r2SCAN meta-GGA run on wurtzite GaN (space group P63mc), Na on Ga's site, charge 0, Cs but nearly C3v symmetry, local vibrational mode: the 3rd highest of 4, in a phonon gap finished: modal KE fraction (N neighbour, 2.21 Å from defect Na) = 0.45, modal KE fraction (N neighbour, 2.22 Å from defect Na) = 0.30, fraction of the mode's kinetic energy localized on the defect's Na atom = 0.14
r2SCAN meta-GGA run on zinc blende silicon carbide, (Al_Si + H_i) complex, 3C polytype, charge 0, Cs symmetry, local vibrational mode: the 3rd highest of 3, a bend or wag of H across its bond to C, in a phonon gap finished: fraction of the mode's kinetic energy localized on the defect's H atom = 0.55, fractional contribution to the mode kinetic energy from a C neighbour 1.10 Å away from the H of the defect = 0.03, angle of the mode eigenvector to a ⟨110⟩ axis at the defect's hydrogen atom = 0 °
r2SCAN meta-GGA run on zinc-blende InP (space group F-43m), Be on In's site next to S on P's site, charge 0, C3v symmetry, local vibrational mode: the 6th highest of 6, mostly of atoms other than the defect's Be, in a phonon gap finished: modal KE fraction (S neighbour, 2.41 Å from defect Be) = 0.73, fraction of the mode's kinetic energy localized on the defect's Be atom = 0.07
r2SCAN meta-GGA run on sapphire (aluminum oxide), (C_Al + La_Al) complex, charge -1, C1 symmetry, local vibrational mode: the 2nd highest of 2, an asymmetric O-C-O stretch finished: fraction of the mode's kinetic energy localized on the defect's C atom = 0.54, modal KE fraction (O neighbour, 1.35 Å from defect C) = 0.17, modal KE fraction (O neighbour, 1.36 Å from defect C) = 0.12, vibration angle of the defect's C atom with respect to the c-axis = 89 °
r2SCAN meta-GGA run on hexagonal lanthana (space group P-3m1), (Al_La + H_i) complex, charge -1, Cs symmetry, local vibrational mode: the 2nd highest of 7 finished: fraction of the mode's kinetic energy localized on the defect's H atom = 0.93, vibration angle of the defect's H atom with respect to the c-axis = 67 °
r2SCAN meta-GGA run on alpha-quartz GeO2 (space group P3121), Hf on Ge's site next to P on Ge's site, charge +1, C1 symmetry, local vibrational mode: the 6th highest of 9, in a phonon gap finished: mode kinetic energy fraction on O at 1.55 Å from the defect P atom (higher value of 2 such neighbors) = 0.29, fraction of the mode's kinetic energy localized on the defect's P atom = 0.26, fraction of the mode's kinetic energy on an O atom 1.55 Å from the defect's P (smaller fraction of 2 such atoms) = 0.20, modal KE fraction (O neighbour, 1.53 Å from defect P) = 0.06, modal KE fraction (nearby Ge, higher value of 2) = 0.06, modal KE fraction (O neighbour, 1.52 Å from defect P) = 0.05
r2SCAN meta-GGA run on HfO2 (space group Pca21), Sr on Hf's site next to interstitial H, charge -1, C1 symmetry, local vibrational mode: the highest of 3, mainly a stretch of O-H (remark: the structure may be metastable in r2SCAN) finished: fraction of the mode's kinetic energy localized on the defect's H atom = 0.94, modal KE fraction (O neighbour, 0.97 Å from defect H) = 0.06
r2SCAN meta-GGA run on cubic yttria (space group Ia-3), (Al_Y + N_O) complex, charge +4, C1 symmetry, local vibrational mode: the highest of 6 finished: fraction of the mode's kinetic energy localized on the defect's N atom = 0.62, modal KE fraction (O neighbour, 1.33 Å from defect N) = 0.28, modal KE fraction (O neighbour, 1.38 Å from defect N) = 0.09, angle of the mode eigenvector to a ⟨110⟩ axis at the defect's nitrogen atom = 16 °